Calculated properties

Calculations on ordered Mg<sub>1.5</sub>Cd<sub>1.5</sub>La<sub>4</sub>Ge (#139) with HSE06 (remark: doubtful: it includes the strain energy of another functional's geometry) yield a ΔH<sub>mix</sub> relative to Mg<sub>3</sub>La<sub>4</sub>Ge (P4/mmm) and Cd<sub>3</sub>La<sub>4</sub>Ge (P4/mmm) of 3.074 meV atom⁻¹.